Computed values

When the gas-phase reaction AlMe2(OiPr) + H2O → AlMe2(OH) + iPrOH is calculated with CCSD(T)//PBE0-D3(BJ) (remark: not checked against measurements), the enthalpy change of the reaction at 298 K is 2.4 kJ mol⁻¹. When the gas-phase reaction AlH3 → AlH2 + H is calculated with RPBE//PBE0-D3(BJ) (remark: not checked against measurements), the molar reaction enthalpy at 298 K is 324.2 kJ mol⁻¹. When the gas-phase reaction Ti(OiPr)4 + NH3 → Ti(NH2)(OiPr)3 + iPrOH is calculated with ωB97M(2)//PBE0-D3(BJ) (remark: not checked against measurements), the enthalpy change of the reaction at 298 K is 77.1 kJ mol⁻¹. When the ligand redistribution IrCl(CO)<sub>3</sub>(g) + BH<sub>3</sub>(g) → IrH(CO)<sub>3</sub>(g) + BH<sub>2</sub>Cl(g) is calculated with CCSD(T)//ωB97X-D3(BJ) (remark: not checked against measurements), the ΔH of reaction at 298 K is -25.9 kJ mol⁻¹. When the gas-phase ligand exchange SnCl4 + BH3 → SnHCl3 + BH2Cl is calculated with CCSD(T)//ωB97X-D3(BJ) (remark: not checked against measurements), the ΔH of reaction at 298 K is -26.5 kJ mol⁻¹. We ran ωB97M(2)//PBE0-D3(BJ) on the gas-phase reaction Ti(N(CH3)2)2Cl2 → Ti(CH3NCH2)Cl2 + HN(CH3)2 (remark: not checked against measurements) and found that its molar reaction enthalpy at 298 K is 219.5 kJ mol⁻¹. We ran ωB97M-V//PBE0-D3(BJ) on the gas-phase reaction Ag(iPr-amd) + H2O → Ag(OH) + HiPr-amd (iPr-amd: N,N'-diisopropylacetamidinato) (remark: not checked against measurements) and found that its enthalpy change of the reaction at 298 K is 54.5 kJ mol⁻¹, its reaction free energy at 298 K and 1 bar is 47 kJ mol⁻¹, its reaction free energy at 500 K and 1 bar is 41 kJ mol⁻¹ and its reaction free energy at 700 K and 1 bar is 35 kJ mol⁻¹. We ran r2SCAN-D4//PBE0-D3(BJ) on the gas-phase reaction SnH3(NEtMe) → SnH4 + MeN=CHMe (remark: not checked against measurements) and found that its enthalpy change of the reaction at 298 K is 57.4 kJ mol⁻¹.